Computed values

Q: What does DD-PBE0 on HSE06 geometries give for a complex of an O interstitial defect and interstitial C in 4H-silicon carbide (4H polytype, charge -1, spin 1/2, about Cs symmetry, nucleus: C with 1 C at 1.41 Å and 2 Si at 1.76 to 1.82 Å, part of the defect and with the most spin)?
A: The ¹³C Fermi contact term a is 36.3 MHz, the dipolar part of the ¹³C hyperfine interaction, (A∥ − A_iso)/2 is 52.3 MHz and the net spin within the atom's Voronoi cell is 0.555 electrons.